- Fe$_{2}$MnPd$_{3}$ (P4/mmm): PET-OMat-S (machine-learned potential) atomic volume 14.2 Å^3/atom
- Y2Sb4Te9, sheet, on the lattice of Bi2Sb4Te9: HSEsol ionization potential (IP) 5.51 eV
- Cl$_{2}$CuFV (C2/m): BLYP atomic volume 19.5 Å^3/atom
- CaO$_{6}$PtSr$_{3}$ (R$\bar{3}$c): DFT (PBE) (remark: doubtful) effective mass of electrons 3.15 mₑ